intermetallic YCo4Al [P-6m2, hexagonal], Pt_Co (6-fold site), 1 in 24 by r2SCAN+rVV10 -> substitution energy -0.91 eV
TiMo3Si2C6 [P3m1, trigonal], B_C (site 5 of 6), 1 in 24 by optB88-vdW (remark: doubtful: it includes the strain energy of another functional's geometry) -> substitution energy 0.56 eV
AgGaSe2 [P-4m2], Zn substituting for Ga, 1 in 8 by GGA-PBEsol -> substitution energy 0.28 eV
K2CoS2 (potassium cobalt sulfide) [Ibam, orthorhombic], Sr_K, 1 in 12 by GGA-PBEsol (remark: not the ground state) -> substitution energy -1.37 eV
intermetallic AgCuNiSn [Ama2, orthorhombic], Pd_Cu, 1 in 8 by r2SCAN+SOC (remark: doubtful: it includes the strain energy of another functional's geometry) -> substitution energy -0.82 eV
intermetallic IrIn3 [P42/mnm, tetragonal], Tl_In (2-fold site), 1 in 24 by PET-OMAD-S (machine-learned potential) -> substitution energy 0.47 eV
intermetallic RuAl2 [I4/mmm, tetragonal], As_Ru, 1 in 9 by mBEEF (remark: doubtful: it includes the strain energy of another functional's geometry) -> substitution energy 4.46 eV
TiO2-II [Pbcn], Ir substituting for Ti, 1 in 8 by rev-vdW-DF2 (remark: doubtful: it includes the strain energy of another functional's geometry) -> substitution energy 7.90 eV
Nb2VCN2 [Pm, monoclinic], B_C (site 1 of 2), 1 in 4 by HSE -> substitution energy 1.49 eV
B2 PdIn, Hf_In, 1 in 16 by GGA-PBEsol -> substitution energy -0.61 eV
ZrWMo2S8 (zirconium tungsten molybdenum sulfide) [P3m1, trigonal], Bi_Zr, 1 in 4 by rVV10 -> substitution energy 5.27 eV
wurtzite InN [P63mc, hexagonal], Co_In, 1 in 18 by GGA-PBEsol -> substitution energy 2.16 eV
HfIn2 [P4/mmm], Sn substituting for In, 1 in 16 by HSE -> substitution energy -0.38 eV
SrFeCr2O8 (strontium iron chromium oxide) [P-3, trigonal], F_O (1-fold site), 1 in 24 by r²SCAN -> substitution energy -0.94 eV
intermetallic CaMg3Al8 [P3m1, trigonal], Ga_Al (site 4 of 4), 1 in 24 by LDA (remark: doubtful: it includes the strain energy of another functional's geometry) -> substitution energy -0.19 eV
AuSb4Te7 [P-3m1, trigonal], Sn_Sb (site 2 of 2), 1 in 12 by PET-MAD-S 1.6 (machine-learned potential) (remark: doubtful: it includes the strain energy of another functional's geometry) -> substitution energy -0.25 eV
cubic pyrochlore Ca2Nb2O7, Ba_Nb, 1 in 8 by r²SCAN -> substitution energy 8.14 eV
γ-TiAl, Mo_Al, 1 in 16 by BEEF-vdW (remark: doubtful: it includes the strain energy of another functional's geometry) -> substitution energy 0.69 eV
Ca3N (calcium nitride) [P63/mcm, hexagonal], C_N, 1 in 6 by GGA-PBEsol -> substitution energy 3.28 eV
intermetallic MgHf2Zr [P4mm, tetragonal], Zn_Mg, 1 in 9 by r2SCAN+SOC (remark: doubtful: it includes the strain energy of another functional's geometry) -> substitution energy -0.25 eV
Sr2B2S5 [P1, triclinic], Ag_Sr (8-fold site), 1 in 8 by r²SCAN -> substitution energy 5.58 eV
cubic perovskite SrFeO3 [Pm-3m, cubic], Zn_Fe, 1 in 8 by LDA (remark: doubtful: it includes the strain energy of another functional's geometry) -> substitution energy 1.08 eV
AlVO4 [Pnc2], S substituting for O (next to 2 Al and 1 V), 1 in 16 by r2SCAN+D3(BJ)-ATM (remark: doubtful: it includes the strain energy of another functional's geometry) -> substitution energy 4.12 eV
TiMoGe4 (titanium molybdenum germanide) [C2/m, monoclinic], substitutional vanadium on the Ti site, 1 in 6 by optB88-vdW (remark: doubtful: it includes the strain energy of another functional's geometry) -> substitution energy 0.69 eV